MgRuGa intermetallic (space group Pmmm), +2.4% equibiaxial strain in (100), other strain components zero | MACE-MPA-0 (machine-learned potential) | total energy per atom referenced to zero strain 12.66 meV atom⁻¹ | mean biaxial stress (tension positive) 4.278 GPa
rutile germanium oxide, sheared by +6.75% between the [001] and [110] axes | PET-OMat-S+D3(BJ) (machine-learned potential) | total energy per atom referenced to zero strain 18.95 meV atom⁻¹ | shear stress τ 9.342 GPa
Ag2Ga2S3Te (space group C2), +1.5% equibiaxial strain in (010), other strain components zero | PET-OMat-S (machine-learned potential) | total energy per atom referenced to zero strain 3.694 meV atom⁻¹ | mean biaxial stress (tension positive) 1.571 GPa
Li2CdSiSe2STe (space group Cm), +0.8% biaxial strain in the (001) plane | GGA-PBEsol | total energy per atom referenced to zero strain 0.511 meV atom⁻¹ | mean biaxial stress (tension positive) 0.424 GPa